DFT results

Crystal  Symmetry  System  Method  Remark  Result
BaSn2Ge2  I4/mmm, #139  -  DFT (PBEsol)  -  density of states within about 0.2 eV of the Fermi level 0.368 states/eV per atom
HgZn2SSe2  Imm2  -  v2-sregTM  -  theoretical widest gap near the Fermi level 0.708 eV; theoretical gap between filled and empty levels 0.708 eV
Rb2PdO2(010) surface  Cmc2_1, #36  11.2 Å thin film  SevenNet-0 (machine-learned potential)  -  surface energy 0.36 J/m2
Co4NiIn5(110) surface  P4/mmm, #123  8.7 Å thin film  HSE12  -  net moment 0.72 μB/atom
ordered Ba0.5Sr0.5PtGa  P-3m1, #164  potassium replacing barium, site fraction 1/4  DFT (r2SCAN)  -  density of states within about 0.4 eV of the Fermi level 0.606 states/eV per atom
Y3CuAl3Ge2  P-62m  (10-10) surface, 6.0 Å film  DFT-LDA  -  work function 3.36 eV
Mn2FeNi  I-4m2  -  SevenNet-l3i5 (machine-learned potential)  doubtful: it relaxed to a cell whose proportions differ from the given one's by over 8%; without LO-TO splitting  top optical phonon 279 cm-1
Hf3NbAl2  P-3m1, #164  -  hybrid DFT (HSE06)  -  density of states within about 0.4 eV of the Fermi level 0.632 states/eV per atom
MnNi5  Fmmm  Cd substituting for Mn (site 1 of 2), 1 in 8  DFT (PBEsol)  doubtful: it relaxed to a cell whose proportions differ from the given one's by over 8%  density of states within about 0.4 eV of the Fermi level 1.382 states/eV per atom; spin polarisation near the Fermi level -43.99 %; net spin moment of the cell 14.17 μB; largest spin moment on one atom 2.803 μB
Ca2IrO4  Cmmm, #65  neutral oxygen vacancy (5-fold site), 28-atom cell, μi = μi(pure element)  DFT-LDA  doubtful: it includes the strain energy of another functional's geometry  defect formation energy 5.03 eV
Ti2NbRu6Al3(10-10) surface  P-3m1, #164  11.1 Å thin film  DFT (PBEsol)  -  theoretical band gap 0.00 eV
MnTiF6  Fm-3m  -  hybrid DFT (HSE06)  -  theoretical widest gap near the Fermi level 3.980 eV; theoretical gap between filled and empty levels 3.980 eV; largest spin moment on one atom 4.475 μB
BaY2O4  Cmcm  neutral Y vacancy, 28-atom cell  DFT (PBEsol)  -  net spin moment of the cell 3 μB; largest spin moment on one atom 0.558 μB
CaPuO4  R-3m, #166  neutral oxygen vacancy (10-fold site), 24-atom host supercell  hybrid DFT (HSE06)  -  net spin moment of the cell 10 μB; largest spin moment on one atom 2.682 μB
La4AgZn2Al(10-10) surface  R-3m, #166  7.6 Å thin film  DFT (PBEsol)  -  work function 3.03 eV
magnesium zirconate  I4/mcm, #140  -  hybrid DFT (HSE06)  -  theoretical band gap 3.55 eV
CaMgGa2  Fm-3m  (110) surface, 4.9 Å film  DFT (r2SCAN)  -  surface energy 0.59 J/m2
BaSrPt2In4  P-1  -  DFT (PBEsol)  -  energy of formation -0.68 eV/atom
Ti7Al  Fm-3m, #225  neutral titanium vacancy (next to 12 Ti), 32-site supercell, μ_Al at the Al-rich limit  PET-OMat-S (machine-learned potential)  -  defect formation energy 1.05 eV
CsNaPo(100) surface  P4/nmm, #129  8.0 Å thin film  DFT (PBEsol)  -  electron affinity 2.53 eV
La2CrO6(001) surface  C2/c, #15  4.0 Å thin film  optB88-vdW  doubtful: it includes the strain energy of another functional's geometry  surface energy 0.96 J/m2
RuPtNi2Al4  P4mm  neutral Ru vacancy, 32-atom cell, from the pure elements  r²SCAN+rVV10  -  defect formation energy 2.09 eV
palladium tetrafluoride  Cmce, #64  -  r²SCAN+D3(BJ)  -  energy of formation -1.27 eV/atom
RhCo2Ni  P4mm, #99  -  hybrid DFT (HSE06)  -  theoretical band gap 0.00 eV